[rev-vdW-DF2] Ti(cyclo[CCHCHCHCH])Cl3 adsorbed on Si/Ti-terminated C54-TiSi2(131) (axes a < b < c) (remark: an adsorbate's ring lies on the surface, and has nearly left its metal; close to its periodic image, so may depend on the cell's size; some starts fell apart, so it may be short-lived): shortest bond from adsorbate Ti to surface Si = 2.50 Å, shortest bond from adsorbate Ti to surface Ti = 3.23 Å, shortest bond from adsorbate C to surface Si = 1.98 Å, shortest bond from adsorbate C to surface Ti = 2.29 Å, shortest bond from adsorbate Cl to surface Ti = 2.40 Å, Ti-C bond length within the adsorbate = 2.37 Å